{"formula": "Ag diffusion along the coincidence interface of Cu(111) with Ta-terminated trigonal Ta2N(0001)", "case": "periodic interface cell with 13:9 surface cells, 13.9° between the lattices, Ta₂N strain -1.2% × -1.2%", "xc": "r2SCAN", "remark": "this method missed its lab check; an idealized interface", "energy penalty for substitutional occupancy by Ag relative to its most stable state there [eV]": 0.00, "excess energy of the Ag_Cu–V_Cu defect complex over the most favorable Ag state there [eV]": 0.20}